Cu$_5$NiPt (P1) by N12 → DOS within ~0.4 eV of E$_F$ 0.474 states/eV per atom
barium hexafluorostannate (R-3m, #166) by HSE06 → calculated band gap 7.5 eV
Hf6VAs2 (P-62m), (10-10) surface, 12.7 Å film by r2SCAN → E$_{vac}$ − E$_F$ 3.7 eV
double perovskite La$_2$NiO$_6$Ti by HSE06 → ΔH$_f$ -3.1 eV/atom
BaO$_3$V (R$\bar{3}$m) by SCAN+rVV10 → DOS within ~0.4 eV of E$_F$ 0.351 states/eV per atom, spin polarization near E$_F$ 92.18 %, highest spin magnetic moment among all atomic sites 1.064 μ_B
KNa2P (Fm-3m), (110) surface, 10.1 Å film by HSE12s → ionisation energy 2.8 eV
O$_6$SrTeZr (P312) by HISS → calculated largest spacing between adjacent energy levels near the Fermi level 5.737 eV, calculated highest occupied to lowest unoccupied eigenvalue gap 5.737 eV
Cd5STe4 (Cm), Se substituting for Te (site 2 of 4), 1 in 12 by SevenNet-l3i5 (machine-learned potential) → ΔE$_{sub}$ -0.3 eV
V3CoNi2Si3 (P3m1), (11-20) surface, 5.6 Å film by PBEsol → E$_{surf}$ 1.7 J m-2
CaGa$_4$Ti$_2$(100) (I4/mmm), 3.4 Å film by PBEsol+DMFT → calculated band gap 0.0 eV
BaCu$_2$Si$_2$Sr, (11$\bar{2}$0)-cut slab, about 8 Å thick by r2SCAN → DOS within ~0.2 eV of E$_F$ 0.850 states/eV per atom
BaBr$_2$O$_6$(010) (C2/c), 8.1 Å film by PBEsol → E$_{surf}$ 0.3 J m-2
MoNb$_2$TaW$_2$, (100)-cut slab, about 10 Å thick (on the ordered crystal's own axes) by BLYP → E$_{vac}$ − E$_F$ 2.9 eV
AsCu$_3$Se$_4$ (I$\bar{4}$2m), Se-site I, 1 in 16 by r2SCAN → ΔE$_{sub}$ 0.3 eV
AgBaBi (P6$_3$/mmc), Ba-site La, 1 in 8 by HSE06 (remark: doubtful: it includes the strain energy of another functional's geometry) → ΔE$_{sub}$ 0.6 eV
GaMg$_4$Sn(101) (P4/mmm), 15.2 Å film by HISS → E$_{vac}$ − E$_F$ 3.7 eV
marcasite iron disulfide(100) (Pnnm), 4.4 Å film by r2SCAN → E$_{vac}$ − E$_F$ 4.8 eV
gamma-nickel orthosilicate, Ni-site Pt, 1 in 8 by HSE06 → ΔE$_{sub}$ 5.0 eV
SiTaV(001) (Pnma), 3.9 Å film by PBEsol → E$_{surf}$ 3.0 J m-2
Au$_2$BiSn (Pmmn) by PBEsol → bulk modulus K 92 GPa
Ti2MoAl (P4/mmm), neutral Ti vacancy, 32-atom cell, from the pure elements by r2SCAN → formation enthalpy 3.7 eV
chalcopyrite CdSnAs2 (I-42d), Ga substituting for Cd, 1 in 8 by r2SCAN (remark: doubtful: the k-mesh, or the interpolation on it, may be too coarse) → length of lattice vector a 6.172 Å, unit-cell parameter c 11.88 Å, relative change in volume per atom -0.690 %
Au$_4$GaPt$_2$Sn$_5$ (P1), far pair by PET-OMat-S (machine-learned potential) → energy of the pair relative to the two isolated defects -0.016 eV
cubic BaFeO$_3$ (Pm$\bar{3}$m), Ba-site Cs, 1 in 8 by r2SCAN → ΔE$_{sub}$ 6.0 eV